transition-state theory on r²SCAN+rVV10 (no better than guessing on published processes) predicts that the initial uptake of (cyclopentadienyl)tris(dimethylamido)hafnium after the inhibitor (dimethylamino)trimethylsilane (100 Pa; a layer with a one-molecule gap in each cell wherever it stays) on bare Cu(111) versus amorphous SiO2 with 4.1 OH per nm² (precursor at 10 Pa) (remark: this method missed its lab check on sticking probabilities; first steps on ideal surfaces, not a film's selectivity; one patch of a glass that a learned potential made; the slab has a lower form; this approach missed its lab check on selectivity; uptake on Cu(111) may be too high; uptake on SiO2 is rough) has a log10 of the ratio of the uptake rate on Cu(111) to that on SiO₂ at 150 °C of 1.5 and a log10 of the ratio of the uptake rate on Cu(111) to that on SiO₂ at 250 °C of 2.5.